- cubic Bi3Sr [Pm-3m]: DFT (PBEsol) mean nearest-neighbour distance 3.526 Å, a-axis length 4.987 Å, mean distance between the strontium site and the 12 closest atoms 3.526 Å; vs experiment: a = 5.042 Å (L1_2)